Simulation summary

Formula	Case	Functional	Remark	Quadrupole coupling C_Q of ⁶⁷Zn [MHz]	Field-gradient asymmetry η
a-InGaZnO4 model prepared by cooling at 3 K/ps	Zn atom (bonded to 4 O; 3.76 Å from the defect) at interstitial H (charge +1; as a hydroxyl; nearest metals Zn at 2.4 Å, Zn at 2.5 Å, In at 2.7 Å, Ga at 2.7 Å and Zn at 2.8 Å)	r²SCAN	such values missed their lab check; a learned potential made the glass; includes a lasting rearrangement of the glass	-9.7	0.35